Formula, Space group, Functional, Remark, Result
Sc3Se2S2, C2/m, "r2SCAN+rVV10, from the Fermi surface", -, direction-averaged plasma frequency 3.19 eV
CaLiAs, Pnma, "AMSET without the carriers' screening of phonons (r2SCAN's bands fitted to HSE06's, with spin-orbit coupling)", -, "fraction of hole scattering due to polar phonons in the pure crystal at 900 K 98 %; thermoelectric power factor (PF) anisotropy ratio, best/worst axis, with hole doping optimized for the best axis (AMSET, T = 900 K) 1.6; maximum p-type power factor along the best axis at 900 K from AMSET 8.6 μW/(cm K²); p-type conductivity at p = 10¹⁹ cm⁻³ and 900 K (AMSET) 16 S/cm; AMSET-calculated mobility at 900 K for a hole concentration of 10¹⁹ cm⁻³ 10 cm²/(V s)"
Sn7TiO16, Immm, DFT-HSE06, -, high-frequency dielectric constant 4.10; lowest zone-centre optical mode frequency 100 cm⁻¹; highest phonon frequency at Γ with the non-analytical term correction 783 cm⁻¹
VZr11O24, P1, DFT-r2SCAN, the magnetic order is undecided, net spin moment 0.0 μB per atom